First-principles data

Al$_8$Mo$_3$ (C2/m), Mo-rich by 0.2 at.%, β = 101° by PBEsol + transition-state theory with r2SCAN vibrations (remark: the same calculation in r2SCAN missed its lab check on diffusion in compounds; a lower path may exist) -> Arrhenius activation energy of the b-axis net-transport diffusion coefficient (not the tracer one) of Mo at 300 °C 2.27 eV, base-10 logarithm of the net-transport diffusion coefficient of molybdenum along [010], as distinct from its tracer value, in cm²/s at 100 °C -35.9, base-10 logarithm of the net-transport diffusion coefficient of molybdenum along [010], as distinct from its tracer value, in cm²/s at 300 °C -25.2, base-10 logarithm of the net-transport diffusion coefficient of molybdenum along [010], as distinct from its tracer value, in cm²/s at 400 °C -22.3